DFT results

- Nb2VW (#123), point defect Mn_V, 1 in 8: HSE06 hybrid DFT (remark: not the ground state; doubtful) density of states N(E) averaged over approximately E_F ± 0.4 eV 0.935 states/eV per atom
- Li2PdTeO6 (#146), point defect Br_Te, 1 in 4: DFT-LDA (remark: doubtful: it includes the strain energy of another functional's geometry) energy of substitution 5.80 eV
- Ga2Te5 (#87), point defect Mn_Te (4-fold site), 1 in 20: DFT-LDA (remark: doubtful: it includes the strain energy of another functional's geometry) energy of substitution 1.01 eV
- In4Ga4Al4P11N (#42): r2SCAN meta-GGA effective mass of electrons 0.31 m0
- Sr3Ga4 (#71), (0 1 0) surface plane, 11.8 Å film: GAM density of states N(E) averaged over approximately E_F ± 0.2 eV 0.814 states/eV per atom
- Sn2GeTe4 (#12): AM05 density of states N(E) averaged over approximately E_F ± 0.4 eV 0.395 states/eV per atom
- MgAg2SiS4 (I-42m), neutral Ag-on-Mg antisite, 32-atom cell, from the pure elements: r2SCAN meta-GGA E_form 3.27 eV
- V4N3, (100) film, about 8 Å thick, with Nb for the outermost V: r2SCAN meta-GGA work function 3.86 eV